| compound | space group | case | method | result |
|---|---|---|---|---|
| HfSb2 (hafnium diantimonide) | I4/mmm, no. 139 | - | LAK | near-Fermi-level density of states (DOS, window half-width ≈ 0.2 eV) 0.404 states/eV per atom; mean Fermi speed 8.693 10⁵ m/s |
| zinc-blende aluminium antimonide | - | -1.5% biaxial strain in the (110) plane | AM05 | E_strain 4.538 meV per atom; average in-plane normal stress (+ tensile, − compressive) -1.675 GPa |